DFT results

Crystal; Space group; Case; Method; Remark; Result
Ta3WCN2; Imm2; -; DFT-PBEsol; -; average volume per atom 11.6 Å³/atom
WSe3; P4/mbm; -; SevenNet-0 (machine-learned potential); doubtful: it includes the strain energy of another functional's geometry; enthalpy of formation -0.05 eV atom⁻¹
YCu2Sc2Te2O4; I4/mmm; -; SG4; -; N(E) within ~0.4 eV of EF 0.137 states/eV per atom
CsScS2; P6_3/mmc; at 1.5 GPa; vdW-DF3-opt2; -; average volume per atom 24.5 Å³/atom
hexagonal WC; -; +0.75% biaxial strain in the (11-20) plane; DFT-r2SCAN; -; εzz (z normal to the (11-20) plane) -0.411 %
Ni2CoAl3; P3m1; -; DFT-r2SCAN; -; net magnetic moment μ 0.30 μB per atom
CsAlS2; C2/c; -; SevenNet-l3i5 (machine-learned potential); -; "G_VRH 6.04 GPa; VRH Young's modulus 15.54 GPa; VRH Poisson's ratio 0.288; polycrystalline longitudinal elastic wave velocity vl 2.670 km/s; polycrystalline shear wave velocity 1.458 km/s; Debye temperature ΘD from the average sound velocity 151.3 K"
Mn4RuGe; Cmmm; -; PBEsol+DMFT; -; "maximum long-time d-shell magnetic moment in the paramagnetic phase 1.625 Bohr magnetons; largest instantaneous d-shell moment m_inst 2.537 Bohr magnetons; mass enhancement factor 2.782"